First-principles data

| Crystal | System | Functional | Remark | Result |
|---|---|---|---|---|
| CH3 adsorbed on Si-terminated PtSi(011) (axes b < a < c) precovered with 6.3 Cl per nm² | supercell area of 1.58 nm² | rev-vdW-DF2 | the surface itself rearranges | d(C_ads–Si_surf), shortest 1.88 angstrom; d(C–H) in the adsorbate 1.10 angstrom |
| CH3 adsorbed on Br-precovered (6.5 nm⁻²) Si-terminated NbSi2(10-12) | supercell area of 1.53 nm² | rev-vdW-DF2 | the surface itself rearranges | d(C_ads–Si_surf), shortest 1.90 angstrom; maximum C–H bond distance in the adsorbate 1.10 angstrom |
| Ni/Si-terminated NiSi(111) precovered with 8.6 CO per nm², with a further CO adsorbed | supercell area of 1.16 nm² | rev-vdW-DF2 | the layer rearranges into a higher form than its reference, and a lower one may exist | d(C_ads–Si_surf), shortest 1.96 angstrom; d(C–O) in the adsorbate 1.19 angstrom |
| CH3 adsorbed on Si-terminated IrSi(011) (axes b < a < c) precovered with 2.5 CH2CHCH2 per nm² | supercell area of 1.57 nm² | rev-vdW-DF2 | the layer rearranges into a higher form than its reference, and a lower one may exist | d(C_ads–Si_surf), shortest 1.91 angstrom; d(C–H) in the adsorbate 1.10 angstrom |
| CH3CHCH2 adsorbate on delta-Ni2Si(100) indexed with b < a < c, Ni termination, precovered with Si at 13.4 nm⁻² | supercell area of 1.05 nm² | rev-vdW-DF2 | the surface itself rearranges | d(C_ads–Si_surf), shortest 1.90 angstrom; maximum C–H bond distance in the adsorbate 1.11 angstrom; longest C-C bond length in the adsorbate 1.54 angstrom |